A 2D sheet of ordered W0.5Mo0.5S2 (+1% uniaxial strain in its plane, at right angles to a shortest lattice vector) was studied in LDA, where its calculated band gap equals 1.77 eV.